Calculations on HfZrSn2S8 (No. 6) with r²SCAN+D3(BJ) yield an effective mass of electrons of 0.77 mₑ.
Calculations on a sheet of In2SeS (P-3m1) (1 layer) with PBE+D3(BJ) yield an effective mass of electrons of 0.21 mₑ.
With rev-vdW-DF2, we obtain for ScGe2SbS5 (No. 156) (remark: doubtful) an effective mass of electrons of 0.77 mₑ.
Calculations on Hg2Al3InTe8 (No. 5) with DFT (PBEsol) (remark: doubtful) yield an effective mass of electrons of 0.18 mₑ.
With DFT (PBEsol), we obtain for Ga3Al2PAs4 (Cm) an effective mass of electrons of 0.08 mₑ.
Calculations on an isolated sheet of Sn2S3Se (No. 8) (2L) with PBE+D3(BJ) (remark: doubtful) yield an effective mass of electrons of 0.38 mₑ.
Calculations on an isolated sheet of ScBi3S2Se2Te2 with DFT-LDA yield an effective mass of electrons of 0.16 mₑ.
Calculations on BaSrTiSnO6 (F-43m) with PBE+U yield an effective mass of electrons of 0.49 mₑ.
With PBE+D3(BJ), we obtain for a sheet of BiSb5Se3Te6 (Cm) (2 layers) an effective mass of electrons of 0.09 mₑ.
Calculations on InGa3Al4P6As2 (Pm) with DFT (PBEsol) yield an effective mass of electrons of 0.30 mₑ.
Calculations on Bi2InGaO6 (No. 146) with DFT (PBE) yield an effective mass of electrons of 0.46 mₑ.
Calculations on an isolated sheet of W2SSe3 (No. 11) (1 ML) with PBE+D3(BJ) (remark: doubtful) yield an effective mass of electrons of 0.48 mₑ.
Calculations on Zr2SnGeSi2N8 (No. 6) with MS2 yield an effective mass of electrons of 0.55 mₑ.
With PBE+D3(BJ), we obtain for an isolated sheet of WMo2S4Se2 (No. 8) (1 ML) an effective mass of electrons of 0.50 mₑ.
With non-SCC DFTB+LJ (tight binding), we obtain for an isolated sheet of BN (No. 42) (2L) an effective mass of electrons of 0.52 mₑ.
With AM05, we obtain for MgZn3SSeTe2 (No. 6) an effective mass of electrons of 0.13 mₑ.
Calculations on a sheet of AlCl3 (C2/m) (3 layers) with PBE+D3(BJ) yield an effective mass of electrons of 1.22 mₑ.
With PBE+D3(BJ), we obtain for NaBiSSe (No. 31) an effective mass of electrons of 0.32 mₑ.
Calculations on LaYCl6 (No. 174) with r2SCAN meta-GGA (remark: doubtful) yield an effective mass of electrons of 4.49 mₑ.
With PBE+D3(BJ), we obtain for an isolated sheet of YCl3 (No. 12) (1 ML) an effective mass of electrons of 1.69 mₑ.
Calculations on Al4AsP3 (No. 215) with DFT (PBEsol) yield an effective mass of electrons of 0.30 mₑ.
Calculations on Cs2PbCdBrCl5 (No. 47) with r2SCAN meta-GGA yield an effective mass of electrons of 0.35 mₑ.
Calculations on CdPb3O4 (No. 99) with r²SCAN+rVV10 yield an effective mass of electrons of 0.48 mₑ.
With DFT-LDA, we obtain for ZnCd3Se4 (No. 121) an effective mass of electrons of 0.12 mₑ.